According to HSE06, Ge on Si's site next to Si on C's site in 4H-SiC in P63mc (remark: Ge_Si–Si_C(+1) can rearrange into a lower defect; Ge_Si–Si_C(0) can rearrange into a lower defect) has a (+/0) donor level above the valence band of 0.30 eV and a (+/0) donor level below the conduction band of 2.84 eV.